DFT results

[HSEsol] Ti2ZnPb (P4/mmm, No. 123), in the unit cell of Ti2ZnGa (remark: without LO-TO splitting): top zone-centre optical mode = 360 1/cm
[PBEsol] bismuth oxyselenide (Bi2O2Se) (I4/mmm, No. 139) (remark: without LO-TO splitting): top zone-centre optical mode = 431 1/cm
[r2SCAN] CaMn2P2 (P-3m1, No. 164), +1.5% strain along the [0001] axis, no transverse cell relaxation (remark: without LO-TO splitting): top zone-centre optical mode = 349 1/cm
[PBEsol] Rb2Te (P4/nmm) (remark: without LO-TO splitting): top zone-centre optical mode = 104 1/cm
[optPBE-vdW] AgCuIn2Se4 (I-4), +4.5% shear strain between [001] and [100] (remark: without LO-TO splitting): top zone-centre optical mode = 196 1/cm
[SevenNet-0 (machine-learned potential)] Ge5Si2C (P3m1, No. 156), under uniaxial strain of -0.75% in the [11-20] direction (remark: without LO-TO splitting): top zone-centre optical mode = 677 1/cm
[LDA] Co2Sn3 (P-3m1, No. 164) (remark: without LO-TO splitting): top zone-centre optical mode = 225 1/cm
[PET-OMAD-S (machine-learned potential)] ZrPtSi (Pnma, No. 62) (remark: without LO-TO splitting): top zone-centre optical mode = 371 1/cm
[SevenNet-0 (machine-learned potential)] Ca2H2O2ClBr (P3m1, No. 156) (remark: without LO-TO splitting): top zone-centre optical mode = 3665 1/cm
[PBEsol] Co2AlSi (Fm-3m, No. 225) (remark: without LO-TO splitting): top zone-centre optical mode = 372 1/cm
[PET-MAD-S 1.6 (machine-learned potential)] ScRhCuAu (Pmmm) (remark: without LO-TO splitting): top zone-centre optical mode = 239 1/cm
[HSE06] CaAg2Sn3 (P6/mmm, No. 191) (remark: without LO-TO splitting): top zone-centre optical mode = 181 1/cm
[PBEsol] KLiZrF6 (P312, No. 149) (remark: without LO-TO splitting): top zone-centre optical mode = 569 1/cm
[r2SCAN] Al3P2Sb (Imm2) (remark: without LO-TO splitting): top zone-centre optical mode = 433 1/cm
[N12] MgAlGaSnAs4 (I-4, No. 82), pressure: 4 GPa (remark: without LO-TO splitting): top zone-centre optical mode = 362 1/cm
[r2SCAN] HfSn3O8 (P-4m2, No. 115) (remark: without LO-TO splitting): top zone-centre optical mode = 761 1/cm